formula & symmetry & method & E$_{form}$ [eV atom⁻¹] \\
\hline
Ag$_{2}$Mg$_{2}$Sr & I4/mmm, tetragonal & r²SCAN & -0.17 \\
Hf2ZrSn & Cmcm & r²SCAN & -0.37 \\
AsCoSc & Pnma, orthorhombic & r²SCAN & -0.93 \\
Br$_{8}$Co$_{2}$CsLa & R$\bar{3}$, rhombohedral & r²SCAN+U+rVV10 & -1.39 \\
Ca5ScMg6 & Immm & r²SCAN & -0.05 \\
Ag$_{2}$Ba$_{2}$Rh & C2/m, monoclinic & r²SCAN & -0.19 \\
BaO$_{7}$Ta$_{2}$Tl$_{2}$ & I4/mmm, tetragonal & r²SCAN & -2.64 \\
Ca8SnBi5 & I-4 & r²SCAN+rVV10 & -0.96 \\
BiFeO$_{6}$SrTi & R3, rhombohedral & r²SCAN+U & -2.48 \\
As$_{2}$CaNi$_{2}$ & P$\bar{3}$m1, trigonal & r²SCAN & -0.67 \\
Ni15PdSb4 & P4/mmm & r²SCAN & -0.06 \\
HO$_{5}$Rb$_{5}$Si & C2/m, monoclinic & r²SCAN & -1.97 \\
BaCaGa & P4/nmm, tetragonal & r²SCAN & -0.34 \\
K2BaTa2O7 & I4/mmm & r²SCAN & -2.99 \\
CoGe$_{3}$Sr & I4mm, tetragonal & r²SCAN & -0.35 \\
PdSi$_{2}$Y$_{2}$ & C2/m, monoclinic & r²SCAN & -0.99 \\